crystal  symmetry  system  method  remark  result
rhombohedral Al5Co2Fe2Ni  #166  (10-110) surface, slab: large  RPBE  -  adsorption energy of H by RPBE -0.63 eV; adsorption energy of N by RPBE -0.69 eV; adsorption energy of H less that of N by RPBE 0.06 eV
rhombohedral Au2N3Nb4  #166  (0001) surface, slab: large  RPBE  -  adsorption energy of H by RPBE 0.26 eV; adsorption energy of OH by RPBE 0.90 eV; adsorption energy of H less that of OH by RPBE -0.64 eV
hexagonal Pd3PtSb4  #194  (10-10) surface  RPBE  -  adsorption energy of H by RPBE -0.07 eV; adsorption energy of CO by RPBE -0.58 eV; adsorption energy of H less that of CO by RPBE 0.51 eV
Mo15S19  P63/m  (10-10) surface  RPBE  -  adsorption energy of H by RPBE 0.16 eV; adsorption energy of OH by RPBE -0.04 eV; adsorption energy of H less that of OH by RPBE 0.20 eV
tetragonal AlPd5Te  #123  (001) surface  RPBE  -  adsorption energy of H by RPBE -0.38 eV
orthorhombic Nb3Pd7Te2  #71  (001) surface  RPBE  -  adsorption energy of H by RPBE -0.03 eV
triclinic N5Ti4  #2  slab: large  RPBE  −1.02 eV on another face  adsorption energy of H by RPBE -0.56 eV
tetragonal Ru2Si2Sr  #139  (001) surface, slab: large  RPBE  -  adsorption energy of H by RPBE -0.39 eV; adsorption energy of CH3 by RPBE 0.31 eV; adsorption energy of H less that of CH3 by RPBE -0.70 eV
tetragonal AgMn2Ru  #123  (001) surface, slab: large  RPBE  -  adsorption energy of H by RPBE -0.36 eV; adsorption energy of N by RPBE -1.14 eV; adsorption energy of H less that of N by RPBE 0.78 eV
cubic CoFe  #227  (110) surface, slab: large  RPBE  -  adsorption energy of H by RPBE -0.45 eV; adsorption energy of N by RPBE -0.52 eV; adsorption energy of H less that of N by RPBE 0.06 eV
rhombohedral LiSc2Te4  #166  (0001) surface  RPBE  -  adsorption energy of H by RPBE 0.25 eV
monoclinic As7Fe6GeMn2  #6  (101) surface, slab: large  RPBE  -  adsorption energy of H by RPBE -0.24 eV; adsorption energy of S by RPBE -0.97 eV; adsorption energy of H less that of S by RPBE 0.73 eV
Pd5Tl  C2/m  (001) surface, slab: large  RPBE  -  adsorption energy of H by RPBE 0.01 eV; adsorption energy of S by RPBE -0.12 eV; adsorption energy of H less that of S by RPBE 0.13 eV
ScTiP2  R-3m  (10-14) surface, slab: large  RPBE  -  adsorption energy of H by RPBE 0.69 eV; adsorption energy of CO by RPBE -0.57 eV; adsorption energy of H less that of CO by RPBE 1.26 eV
trigonal Ir2Pd  #164  (0001) surface, slab: large  RPBE  -  adsorption energy of H by RPBE -0.22 eV; adsorption energy of OOH by RPBE 4.04 eV; adsorption energy of H less that of OOH by RPBE -4.26 eV
monoclinic Hf6N12ScZr3  #10  (310) surface, slab: large  RPBE  -  adsorption energy of H by RPBE -0.19 eV; adsorption energy of S by RPBE -1.19 eV; adsorption energy of H less that of S by RPBE 1.00 eV
orthorhombic Ge8Mn11  #62  (100) surface  RPBE  -  adsorption energy of H by RPBE -0.65 eV; adsorption energy of N by RPBE -0.72 eV; adsorption energy of H less that of N by RPBE 0.06 eV
Ba5Ta4O14  Cmmm  (100) surface, slab: large  RPBE  -  adsorption energy of H by RPBE -0.24 eV
trigonal Bi4CuMg2NiSm2  #156  (11-20) surface  RPBE  relaxed again to a volume 12% larger than its try's  adsorption energy of H by RPBE -0.12 eV
CoTe3  Pnnm  (110) surface, slab: large  RPBE  -  adsorption energy of H by RPBE 0.05 eV
hexagonal Cu2NiSn3  #194  (10-10) surface, slab: large  RPBE  -  adsorption energy of H by RPBE -0.21 eV; adsorption energy of S by RPBE -0.69 eV; adsorption energy of H less that of S by RPBE 0.48 eV
tetragonal HfMoN  #129  (001) surface, slab: large  RPBE  -  adsorption energy of H by RPBE 0.44 eV
tetragonal Mn3N  #129  (001) surface  RPBE  -  adsorption energy of H by RPBE 0.59 eV; adsorption energy of OH by RPBE 0.39 eV; adsorption energy of H less that of OH by RPBE 0.20 eV
tetragonal N5Sc2Zr3  #139  slab: large  RPBE  -  adsorption energy of H by RPBE 0.01 eV
cubic GeMgNi2  #225  (110) surface, slab: large  RPBE  -  adsorption energy of H by RPBE -0.56 eV; adsorption energy of N by RPBE 0.12 eV; adsorption energy of H less that of N by RPBE -0.68 eV
monoclinic BNTi2  #11  -  RPBE  -  adsorption energy of H by RPBE -0.77 eV
rhombohedral Li3N8O8Zr12  #166  (0001) surface  RPBE  -  adsorption energy of H by RPBE -0.20 eV
orthorhombic perovskite NbO3Sr  -  slab: large  RPBE  −1.19 eV on another face  adsorption energy of H by RPBE -0.38 eV
rhombohedral C3NScTi3  #160  (01-18) surface  RPBE  -  adsorption energy of H by RPBE -0.94 eV
Ti4AgGa7Al4  P-42m  (101) surface  RPBE  -  adsorption energy of H by RPBE -0.39 eV
hexagonal CuSiTi  #189  (11-21) surface  RPBE  -  adsorption energy of H by RPBE -0.78 eV
monoclinic As3CuSn2  #9  (010) surface  RPBE  relaxed again to a volume 9% larger than its try's  adsorption energy of H by RPBE -0.15 eV